A neutral Br vacancy (site 2 of 3) in Li2TlMnBr6 [P-1] (30-atom cell) was studied in hybrid DFT (HSE06), where its computed maximum bandgap in the neighbourhood of the Fermi energy equals 2.705 eV, its computed energy of the lowest unoccupied state relative to the highest occupied state equals 0.000 eV, its total spin magnetic moment of the cell equals 13 Bohr magnetons and its maximum site-projected spin moment equals 4.395 Bohr magnetons.
Within HSEsol, Al6N5P [P31m] is found to have a computed maximum bandgap in the neighbourhood of the Fermi energy of 4.439 eV and a computed energy of the lowest unoccupied state relative to the highest occupied state of 4.439 eV.
Within hybrid DFT (HSE06), oxygen on the arsenic site in IrAsTe [P213, #198] (1-in-8 replacement) is found to have a computed maximum bandgap in the neighbourhood of the Fermi energy of 0.420 eV and a computed energy of the lowest unoccupied state relative to the highest occupied state of 0.000 eV.
Palladium on the silicon site in Mg2SiO4 [Cmc21, #36] (x_Pd = 16.7%) was studied in DD-r2SCANH, where its computed maximum bandgap in the neighbourhood of the Fermi energy equals 5.121 eV and its computed energy of the lowest unoccupied state relative to the highest occupied state equals 5.121 eV. As measured, undoped Mg2SiO4 (forsterite, Pnma) has a band gap of 8.7 eV (300 K, normal-incidence specular reflectance).